[HSE06] V3NiN (space group Pm-3m), on the lattice of V3PtN: theoretical band-gap energy = 0.0 eV
[LDA] W2GaC (space group R-3m): density of states within about 0.2 eV of the Fermi energy = 0.813 states/eV per atom, mean Fermi speed = 3.624 10⁵ m/s